| Compound | Symmetry | Functional | Remark | Result |
|---|---|---|---|---|
| monoclinic Ba2Rh | No. 12 | r²SCAN+rVV10 | - | E_exf 34.4 meV Å⁻²; exfoliation energy E_exf 182 meV per atom; monolayer density of states at the Fermi level 1.10 per eV per atom; monolayer work function 2.43 eV; monolayer thickness excluding van der Waals radii 3.70 Å |
| triclinic IrNb9S20 | No. 2 | r²SCAN+rVV10 | - | E_exf 22.9 meV Å⁻²; exfoliation energy E_exf 76 meV per atom; monolayer density of states at the Fermi level 0.32 per eV per atom; monolayer work function 5.62 eV; monolayer thickness excluding van der Waals radii 3.21 Å |
| monoclinic Br6MgV2 | No. 12 | r²SCAN+U+rVV10 | - | E_exf 12.9 meV Å⁻²; exfoliation energy E_exf 53 meV per atom; ionisation energy of the monolayer 6.03 eV; electron affinity E_EA of the free-standing monolayer 2.81 eV |
| Nd2BC | C2/m | r²SCAN+rVV10 | 4f levels left out | E_exf 82.5 meV Å⁻²; exfoliation energy E_exf 271 meV per atom; monolayer density of states at the Fermi level 0.54 per eV per atom; monolayer work function 3.22 eV; layer net moment without 4f moments 0.84 μB per formula unit |
| monoclinic C14H11O4Rb | No. 15 | r²SCAN+rVV10 | - | E_exf 12.5 meV Å⁻²; exfoliation energy E_exf 9 meV per atom; ionisation energy of the monolayer 5.52 eV; electron affinity E_EA of the free-standing monolayer 1.74 eV |
| rhombohedral As3Y4 | No. 166 | r²SCAN+rVV10 | - | E_exf 112.9 meV Å⁻²; exfoliation energy E_exf 231 meV per atom; monolayer density of states at the Fermi level 0.29 per eV per atom; monolayer work function 3.35 eV; monolayer thickness excluding van der Waals radii 9.77 Å |
| Li2ZrCl6 | R-3 | r²SCAN+rVV10 | - | E_exf 11.4 meV Å⁻²; exfoliation energy E_exf 44 meV per atom; ionisation energy of the monolayer 8.53 eV; electron affinity E_EA of the free-standing monolayer 4.35 eV |
| monoclinic CrNiTe4 | No. 12 | r²SCAN+rVV10 | - | E_exf 26.2 meV Å⁻²; exfoliation energy E_exf 113 meV per atom; interlayer binding energy without relaxation of the isolated layer 34.1 meV Å⁻²; E_exf (lower-energy stacking) 28.4 meV Å⁻²; monolayer density of states at the Fermi level 0.21 per eV per atom |
| GeSb2Te4 | R-3m | r²SCAN+rVV10 | - | E_exf 19.9 meV Å⁻²; exfoliation energy E_exf 45 meV per atom; ionisation energy of the monolayer 4.99 eV |
| monoclinic AuNb2Se6 | No. 12 | r²SCAN+rVV10 | - | E_exf 22.8 meV Å⁻²; exfoliation energy E_exf 83 meV per atom; monolayer density of states at the Fermi level 0.35 per eV per atom; monolayer work function 4.99 eV; monolayer thickness excluding van der Waals radii 3.95 Å |
| ScSbSe3 | P21/m | r²SCAN+rVV10 | - | E_exf 16.4 meV Å⁻²; exfoliation energy E_exf 45 meV per atom; E_exf (lower-energy stacking) 17.2 meV Å⁻² |
| monoclinic NbTe8V3 | No. 8 | r²SCAN+rVV10 | - | E_exf 20.8 meV Å⁻²; exfoliation energy E_exf 80 meV per atom; E_exf (lower-energy stacking) 21.3 meV Å⁻²; monolayer density of states at the Fermi level 0.28 per eV per atom; monolayer band overlap 0.10 eV |
| monoclinic GePdTe4 | No. 10 | r²SCAN+rVV10 | - | E_exf 34.1 meV Å⁻²; exfoliation energy E_exf 163 meV per atom; interlayer binding energy without relaxation of the isolated layer 44.1 meV Å⁻²; monolayer density of states at the Fermi level 0.49 per eV per atom; monolayer work function 4.98 eV |
| monoclinic CuGeSe3 | No. 11 | r²SCAN+rVV10 | - | E_exf 21.3 meV Å⁻²; exfoliation energy E_exf 105 meV per atom; monolayer density of states at the Fermi level 0.23 per eV per atom; electrostatic potential step across the monolayer 0.27 eV; monolayer thickness excluding van der Waals radii 3.09 Å |
| trigonal AgGaP2Se6 | No. 163 | r²SCAN+rVV10 | - | E_exf 17.1 meV Å⁻²; exfoliation energy E_exf 60 meV per atom; ionisation energy of the monolayer 5.65 eV; electron affinity E_EA of the free-standing monolayer 4.34 eV |
| monoclinic sodium tetraamidogallate | No. 14 | r²SCAN+rVV10 | - | E_exf 11.0 meV Å⁻²; exfoliation energy E_exf 16 meV per atom; interlayer binding energy without relaxation of the isolated layer 16.9 meV Å⁻²; ionisation energy of the monolayer 5.09 eV |
| monoclinic F6MgPt | No. 12 | r²SCAN+rVV10 | - | E_exf 18.6 meV Å⁻²; exfoliation energy E_exf 55 meV per atom; ionisation energy of the monolayer 8.59 eV; electron affinity E_EA of the free-standing monolayer 5.59 eV |
| monoclinic C6H8KNO4 | No. 15 | r²SCAN+rVV10 | - | E_exf 13.5 meV Å⁻²; exfoliation energy E_exf 12 meV per atom; ionisation energy of the monolayer 5.19 eV; electron affinity E_EA of the free-standing monolayer 1.92 eV |
| hexagonal germanium diiodide | No. 186 | r²SCAN+rVV10 | - | E_exf 13.5 meV Å⁻²; exfoliation energy E_exf 69 meV per atom; ionisation energy of the monolayer 6.01 eV |
| rhombohedral Ge3Te4 | No. 166 | r²SCAN+rVV10 | - | E_exf 23.4 meV Å⁻²; exfoliation energy E_exf 47 meV per atom; monolayer density of states at the Fermi level 0.53 per eV per atom; monolayer work function 4.91 eV; monolayer thickness excluding van der Waals radii 10.53 Å |
| monoclinic PtSSe | No. 12 | r²SCAN+rVV10 | - | E_exf 19.4 meV Å⁻²; exfoliation energy E_exf 73 meV per atom; E_exf (lower-energy stacking) 21.0 meV Å⁻² |
| rhombohedral HISZr | No. 160 | r²SCAN+rVV10 | - | E_exf 26.2 meV Å⁻²; exfoliation energy E_exf 75 meV per atom; E_exf (lower-energy stacking) 27.3 meV Å⁻²; electrostatic potential step across the monolayer 1.95 eV |
| trigonal Co2La6Rh | No. 162 | r²SCAN+rVV10 | - | E_exf 52.8 meV Å⁻²; exfoliation energy E_exf 253 meV per atom; E_exf (lower-energy stacking) 58.4 meV Å⁻²; monolayer density of states at the Fermi level 0.87 per eV per atom; monolayer work function 2.69 eV |
| monoclinic Nb2NiS2Se4 | No. 12 | r²SCAN+rVV10 | - | E_exf 22.8 meV Å⁻²; exfoliation energy E_exf 78 meV per atom; monolayer density of states at the Fermi level 0.17 per eV per atom; monolayer band overlap 0.63 eV; monolayer work function 5.48 eV |
| monoclinic S3SeTaW | No. 6 | r²SCAN+rVV10 | - | E_exf 23.9 meV Å⁻²; exfoliation energy E_exf 75 meV per atom; E_exf (lower-energy stacking) 24.3 meV Å⁻²; monolayer density of states at the Fermi level 0.35 per eV per atom; electrostatic potential step across the monolayer 0.27 eV |
| orthorhombic BaCuSr2 | No. 63 | r²SCAN+rVV10 | - | E_exf 46.8 meV Å⁻²; exfoliation energy E_exf 278 meV per atom; monolayer density of states at the Fermi level 1.16 per eV per atom; monolayer work function 2.72 eV; monolayer thickness excluding van der Waals radii 4.61 Å |
| tetragonal BFeLa | No. 129 | r²SCAN+rVV10 | - | E_exf 73.3 meV Å⁻²; exfoliation energy E_exf 145 meV per atom; monolayer density of states at the Fermi level 0.32 per eV per atom; monolayer work function 3.33 eV; net magnetisation M of the isolated layer 1.99 μB per formula unit |
| hexagonal aluminum monoselenide | No. 186 | r²SCAN+rVV10 | - | E_exf 14.4 meV Å⁻²; exfoliation energy E_exf 44 meV per atom; ionisation energy of the monolayer 6.07 eV; electron affinity E_EA of the free-standing monolayer 3.78 eV |
| monoclinic Cl6InIr | No. 5 | r²SCAN+rVV10 | - | E_exf 12.6 meV Å⁻²; exfoliation energy E_exf 53 meV per atom; ionisation energy of the monolayer 6.86 eV |
| monoclinic GeInS3 | No. 12 | r²SCAN+rVV10 | - | E_exf 17.6 meV Å⁻²; exfoliation energy E_exf 39 meV per atom; ionisation energy of the monolayer 5.89 eV; electron affinity E_EA of the free-standing monolayer 4.67 eV |
| Sb(SeO3)2 | R3 | r²SCAN+rVV10 | - | E_exf 17.8 meV Å⁻²; exfoliation energy E_exf 42 meV per atom; monolayer density of states at the Fermi level 0.23 per eV per atom; monolayer work function 4.14 eV; monolayer thickness excluding van der Waals radii 4.05 Å |
| monoclinic Br2FSnTl | No. 11 | r²SCAN+rVV10 | - | E_exf 17.5 meV Å⁻²; exfoliation energy E_exf 60 meV per atom; ionisation energy of the monolayer 5.94 eV |